[DFT-LDA] a bilayer of GaSe-type In2SSe (S-In-In-Se from the bottom) on GaSe-type In2SSe (Se-In-In-S from the bottom) in AbbA CbbC stacking, sites lettered from the bottom, anions in capitals (remark: not checked against measurements): E − E(AbbA BaaB) = -4.00 meV per unit cell, vertical separation between the closest atomic planes of neighboring layers = 2.678 Å, interlayer shear mode frequency in the rigid-layer approximation = 18.2 1/cm, ω_LBM (rigid layers) = 24.5 1/cm
[r²SCAN+rVV10] bilayer of GaSe-type GaInTe2 (Te-Ga-In-Te from the bottom) on GaSe-type GaInTe2 (Te-In-Ga-Te from the bottom) with its upper layer shifted 5/12 of the cell's long diagonal from AbbA AccA stacking, sites lettered from the bottom, anions in capitals, AbbA BaaB is at 1/3 (remark: not checked against measurements): E − E(AbbA BaaB) = 10.84 meV per unit cell, vertical separation between the closest atomic planes of neighboring layers = 3.587 Å
[r²SCAN+rVV10] a bilayer of GaSe-type Ga2SSe (S-Ga-Ga-Se from the bottom) on GaSe in AbbA CbbC stacking, sites lettered from the bottom, anions in capitals, strained to a common lattice (remark: not checked against measurements): E − E(AbbA BaaB) = 1.43 meV per unit cell, vertical separation between the closest atomic planes of neighboring layers = 3.220 Å, potential step (top vacuum minus bottom vacuum) = 210.1 mV, interlayer shear mode frequency in the rigid-layer approximation = 14.0 1/cm, ω_LBM (rigid layers) = 24.6 1/cm, electron transfer from the bottom layer to the top layer = 0.35 ×10¹² cm⁻²